Simulation summary

| formula | space group | case | functional | remark | result | measured |
|---|---|---|---|---|---|---|
| NiAs-type AlAs | P63/mmc | - | MACE-MPA-0 (machine-learned potential) | - | Debye temperature from elastic constants 347.5 K | AlAs (sphalerite, F-43m): Debye temperature = 417 K |
| tetragonal LaC2 | I4/mmm | - | GGA-PBE | doubtful: it includes the strain energy of another functional's geometry | heat of formation -0.24 eV/atom | formation enthalpy = -17 kcal/mol (298 K) |
| PF5 | P63/mmc | sheared by +2.25% between the [1-100] and [0001] axes | HSE06@PBE | - | theoretical E_g (direct) 10.09 eV | - |
| wurtzite MgSe | P63mc | - | GGA-PBEsol | - | volumetric mass density 3.280 g/cc; mean nearest-neighbour distance 2.569 Å; a-axis lattice constant 4.220 Å; cell parameter along the c axis 6.781 Å; average nearest-neighbor distance at the 4-coordinate Se site 2.571 Å | a = 4.145, c = 6.723 Å (hexagonal); MgSe (rock salt, Fm-3m): density = 4.21 g/cm³ |